Calculated properties

Within HISS+SOC, In4Ga3P6Sb (space group R3m) is found to have a calculated E_g of 0.4 eV. Within rSCAN, tetragonal vanadium(II) oxide (space group I4̄m2, #119) is found to have a calculated E_g of 0.0 eV. trigonal Hf₂NiCu₃AlGa (space group P3m1, #156) was studied in HSE06, where its calculated E_g equals 0.0 eV. Within DD-r2SCANH, triclinic C₆H₂B₂Cl₂Se₄ (space group P1̄, #2) (-2% (001) biaxial strain) is found to have a calculated E_g of 4.9 eV.